Computed values

CH3CH2CH2C(a) → CH3CH2CHC(a) + H(a) on the Si-terminated (110) face of Mo3Si / rev-vdW-DF2 (remark: not checked against measurements) / reaction energy (each species adsorbed separately) 0.18 eV
peracetic acid-mediated oxidation of the Si–H bond of SiH(GeH3)2-H (a molecular model of SiGe) in water, concerted oxidation with 3 additional explicit waters, etchant concentration 1 mol L⁻¹ / ωB97M-V/SMD//B3LYP-D4 (remark: this method missed its lab check; B3LYP-D4 and ωB97M-V disagree, so the saddle may be misplaced; probably too high, as this functional overestimates saddles with a long O-O bond) / Gibbs energy barrier at 25 °C (largest rise from the reactants or any minimum reached first) 144.4 kJ/mol / log10 of the Eyring rate per bond in s⁻¹ (25 °C, 1 mol/L of etchant) -12.5 / log10 of the second-order Eyring rate constant per bond in L mol⁻¹ s⁻¹ (25 °C, dilute limit) -12.5
gas-phase RhCl(PF3)2 + AlI3 ligand-exchange product complex before dissociation into RhI(PF3)2 and AlClI2, singlet spin state / PW6B95-D3(BJ)//ωB97X-D3(BJ) (remark: not checked against measurements) / enthalpy at 298 K relative to the separated reactants -227.6 kJ/mol
Gd,Ti-codoped t-HfO2 (P42/nmc) with 6.25% Gd and 3.12% Ti on the cation sublattice and 1.56% of O sites vacant for charge compensation, unstressed, disorder represented by a single Hf29Gd2TiO63 quasirandom cell / r2SCAN+rVV10 / effective coordination number of O 3.3 / mean bond length of O 2.135 Å
bare Ru(0001) surface, methoxo(methyl)bis(methylcyclopentadienyl)hafnium adsorbed on a full inhibitor layer of trimethoxy(propyl)silane (bound by Si(nPr)(OMe)3 → SiC6H15O3* + ½ H2; 1.9 per nm²), 1.57 nm² supercell / transition-state theory on optB88-vdW//r2SCAN+rVV10 (remark: not checked against measurements; with estimated vibrations) / Arrhenius activation energy of molecular desorption (250 °C) 0.89 eV / log10 of the rate constant of molecular desorption in s⁻¹ (150 °C) 8.2 / log10 of the rate constant of molecular desorption in s⁻¹ (250 °C) 10.2 / log10 of the rate constant of molecular desorption in s⁻¹ (350 °C) 11.6
α-quartz SiO2, hydrogen at an interstitial site complexed with a substitutional aluminum impurity at the silicon site, charge -1, spin 1/2, about C1 symmetry, nucleus: Al with 4 O at 1.72 to 1.73 Å, part of the defect, 2.44 Å from the atom with the most spin / hybrid DFT (HSE06) (remark: this charge is never the stable one; the isotropic part lacks core polarization) / isotropic ²⁷Al hyperfine coupling a -6.69 MHz / axial ²⁷Al hyperfine coupling b (A∥ = a + 2b) 0.86 MHz
InGaZnO4 quenched into the amorphous state at 270 K ps⁻¹, O atom (of a hydroxyl; neighbours Zn at 2.05 Å (which has 4 O), Ga at 2.06 Å (5 O), In at 2.59 Å (6 O); H at 0.976 Å; 0.98 Å from the defect) at interstitial H (charge +1; as a hydroxyl; nearest metals Ga at 2.4 Å, Zn at 2.5 Å, Zn at 2.6 Å, In at 2.9 Å and Zn at 2.9 Å) / HSE06 ΔSCF on r2SCAN geometries (remark: a learned potential made the glass; includes a lasting rearrangement of the glass; without the cell's charged background, about 0.2 eV higher per unit of positive charge) / core-level O 1s binding-energy shift (relative to its element's mean in the defect-free film) 1.77 eV
the gas-phase reaction AlH2Cp → AlHCp + H / rev-vdW-DF2//PBE0-D3(BJ) (remark: not checked against measurements) / reaction enthalpy at 298 K 321.6 kJ/mol
P at the Rh/TaN coincidence phase boundary, (111) plane of Rh against the Ta-terminated (0001) plane of WC-type TaN, area per solute 1.00 nm², supercell with 16:13 surface cells, rotation angle 13.9°, in-plane strains in TaN of 1.5% and 1.5% / RPBE (remark: the same calculation in r2SCAN missed its lab check; an idealized interface, with no sites tried inside the TaN; the conductor would break within itself first) / Rice-Wang change in the work of separation per solute atom (negative if embrittling) (solute on the TaN fracture surface) -1.73 eV
ferroelectric orthorhombic (Pca2_1) Hf0.5Zr0.5O2 with 3.12% uncompensated oxygen vacancies (per O site), (111)-oriented film, ε = 0% (biaxial), one Hf16Zr16O62 special quasirandom structure, monodomain, x1 along the long cell axis, x3 along P referenced to fluorite / r2SCAN+rVV10 (remark: not checked against measurements) / elastic constant C11 387 GPa / elastic constant C22 386 GPa / elastic constant C33 352 GPa / elastic constant C23 122 GPa / elastic constant C13 114 GPa / elastic constant C12 154 GPa
gas-phase dissociation Rh(Me-amd)(CO)⁻ → Rh(CO)⁻ + Me-amd, Me-amd: N,N'-dimethylacetamidinato / ωB97M-V//ωB97X-D3(BJ) (remark: not checked against measurements) / dissociation energy at 0 K 3.21 eV
amorphous InGaO_x (In/Ga = 3/1), O atom (bonded to 4 In; 3.65 Å from the defect) at an O vacancy (charge +2; the missing O was bonded to 3 In and 1 Ga; nearest metals Ga at 1.9 Å, In at 2.3 Å, In at 2.5 Å, In at 2.5 Å and In at 3.4 Å) / HSE06 on r2SCAN geometries (remark: such values missed their lab check; a learned potential made the glass; includes a lasting rearrangement of the glass) / quadrupole coupling C_Q of ¹⁷O 1.68 MHz
Mo (bcc) grain boundary (Σ3, twist, (110) plane) with Pd solute, most open Mo substitutional site, solute coverage 1/0.84 nm⁻² / DFT (r2SCAN) (remark: this method missed its lab check) / segregation energy from a substitutional site in bulk Mo (negative if bound) -0.34 eV
NiAl (Pm-3m), Si on Al's site / r2SCAN + defect scattering theory (remark: not checked against measurements) / residual resistivity in the dilute limit 0.770 μΩ cm per at.%
CH3C(CH2)OH on MnP-type RhSi(011), Si-terminated, in the b < a < c axis setting / r2SCAN+rVV10//rev-vdW-DF2 (remark: the same calculation in rev-vdW-DF2 missed its lab check) / adsorption energy (negative if bound) -1.28 eV / formation energy (against CH4(g), H2O(g) and H2(g)) 2.45 eV
wurtzite-type AlN with zinc substituted on 25% and tantalum on 12.5% of the cation sites, zero stress, one Al30Zn12Ta6N48 SQS supercell, coherent switching path through the planar layered-hexagonal structure / r2SCAN+rVV10 / mean travel of the anions relative to the cations 1.193 Å / effective charge of an anion over its travel -2.98 e
aq. reaction producing H2O + SiF3(OSiH2OH) from H2O2 + SiF3(SiH2OH), 1 M undissociated species in pure water, implicit solvent only / PBE0-D3(BJ)/SMD//B3LYP-D4 (remark: checked against only a few measurements) / Gibbs energy of reaction at 25 °C -547.7 kJ/mol
bare, unpassivated (0001) surface of the α polymorph of Al2O3, Si atom (in CH3Cl2Si; bonded to C and 2 Cl, and to O of the surface) of reacted SiMeCl3 (split into CH3Cl2Si (on Al and O) and Cl (on Al)), adsorption density 0.73 nm⁻² / r2SCAN+rVV10 (remark: other products may be lower) / bond length Si-C 1.82 Å / shortest bond length Si-Cl 2.04 Å / longest bond length Si-Cl 2.17 Å / bond length Si-O (to the surface) 1.65 Å / height above the adsorbate-free surface's top heavy atom 1.8 Å
surface dissociation step CH2CHCCH* + * → CH2CHCC* + H* on Al/Rh-terminated RhAl(110) / optB88-vdW//rev-vdW-DF2 (remark: not checked against measurements) / reaction energy (each species adsorbed separately) 0.33 eV
substitutional Ti on the Se site in freestanding 2H-MoSe2 monolayer / rev-vdW-DF2 (remark: such values missed their lab check) / transition level above valence band (+1/0) -0.01 eV / transition level below conduction band (+1/0) 1.50 eV / transition level relative to the vacuum level (+1/0) -5.54 eV
amorphous AlN, reaction Al-N + NH3 → Al-NH2 + H-N of one molecule with one Al-N bond, at one 2.06 Å bond picked as typical, with the attacked Al bonded to 4 N, and the leaving N to 5 Al at angles of 90°, 96°, 110° and 154° to the bond / PBE0-D3(BJ) on r2SCAN+rVV10 geometries (remark: a learned potential made the glass) / calculated gap of the cell at Γ (before the molecule comes) 4.14 eV
Si-O cleavage by aqueous acetic acid in a Si(OH)2F-OSiH3 cluster representing SiO2, extra explicit waters: 3, etchant: 1 M, mechanism: associative / PBE0-D3(BJ)/SMD//B3LYP-D4 (remark: this method missed its lab check; in ωB97M-V/SMD it lies below a neighboring minimum, so is no barrier from that side) / Gibbs energy of the first transition state relative to the separated reactants (Si-O forms and 2 H transfers, 25 °C) 38.5 kJ/mol / Gibbs energy of the second transition state relative to the separated reactants (H transfer, 25 °C) 64.4 kJ/mol
missing O atom near the interface of amorphous ZrO2 with amorphous Al2O3, a-Al2O3 side, 3.0 Å from interface 1, site with 3 Al nearest neighbors / hybrid DFT (HSE06) (remark: one site in one model; a metastable level; this method missed its lab check) / transition level above valence band of amorphous ZrO2 (+1/0) 3.88 eV / transition level below conduction band of amorphous ZrO2 (+1/0) 1.18 eV / transition level above valence band of amorphous Al2O3 (+1/0) 3.83 eV / transition level below conduction band of amorphous Al2O3 (+1/0) 1.61 eV
Ru-doped Σ5 (001) twist grain boundary in fcc Rh, one segregated atom for every 0.72 nm² of boundary / DFT (r2SCAN) (remark: not checked against measurements) / free-surface segregation energy from a substitutional site in bulk Rh (negative if bound) (solute at its most stable site on either fracture surface) -0.12 eV
a Si dangling bond (backed by two O and one Si) near the interface of SiO2 on Si(111), 1.4 Å into the amorphous SiO2 from interface 1 / HISS (remark: one site in one model; shallow levels aren't counted) / stable charge with the Fermi level at the VBM of Si 1 e / stable charge with the Fermi level at the CBM of Si 0.00 e
4H-SiC (P63mc), Li on Si's site, on the 2a site with 4 C neighbours at a mean 1.88 Å, with the pure elements as reservoirs / hybrid DFT (HSE06) (remark: not checked against measurements) / formation energy with Fermi level in mid gap 5.52 eV / most stable charge with Fermi level in mid gap -2 e / formation energy with Fermi level at valence band top (charge +1) 5.80 eV / formation energy with Fermi level at valence band top (charge 0) 6.06 eV / formation energy with Fermi level at valence band top (charge -1) 7.16 eV / formation energy with Fermi level at valence band top (charge -2) 8.66 eV
Y,Sc-codoped t-Hf0.5Zr0.5O2 (P42/nmc) with 3.12% Y and 3.12% Sc on the cation sublattice and 1.56% of O sites vacant for charge compensation, unstressed, disorder represented by a single Hf15Zr15YScO63 quasirandom cell / r2SCAN+rVV10 / mean Bader charge of Y 2.26 e / mean Bader charge of Hf 2.74 e / mean Bader charge of Zr 2.70 e / mean Bader charge of Sc 2.12 e / mean Bader charge of O -1.36 e
V_O with 2 added H near the a-HfO2/a-In2O3 interface, within non-crystalline HfO2, 1.0 Å from interface no. 1 / DFT (r2SCAN) (remark: one site in one model; a lower structure may be missing; the passivant doesn't stay bonded at the defect; not checked against measurements) / passivation reaction energy (negative if exothermic) exchanging atoms with H2 molecules (Fermi level at mid-gap of amorphous In2O3) -2.94 eV
gas-phase reaction Si(NMe2)4 + HF → SiF(NMe2)3 + HNMe2 / r2SCAN-D4//PBE0-D3(BJ) (remark: not checked against measurements; the barrier from the reactants' complex may be much higher) / activation enthalpy at 298 K (one step, from separated reactants) 22.3 kJ/mol
H-containing amorphous SiBCN (8 at.% H, simulated as Si28B24N54C8H10), reaction B-C + HF → B-F + H-C of one molecule with one B-C bond, at the bond with the lowest TS energy found / r2SCAN on r2SCAN+rVV10 geometries (remark: barely checked against measurements; the glass is a bond-switching model; this glass's gap and easiest reactions may be those of defects; probably about 0.2 eV too low, to judge by coupled cluster on molecules; the molecule may have easier ways to react) / activation barrier (from the molecule's lowest state beside the bond) 0.88 eV
layered hexagonal (held flat) Al0.75Sc0.25N with Ga on 16.7% of the cation sites, clamped to the wurtzite phase's (0001) plane at -3% biaxial strain, one quasi-random Al28Sc12Ga8N48 cell / DFT-PBEsol (remark: not checked against measurements) / energy relative to the wurtzite film 531.0 meV per formula unit
oxygen vacancy in amorphous indium–zinc oxide (In:Zn atomic ratio 1:2), per-site values, averaged / hybrid DFT (HSE06) (remark: a learned potential made the glass; not checked against measurements) / lowest single-hop barrier (charge +2, the vacancy moves) 0.48 eV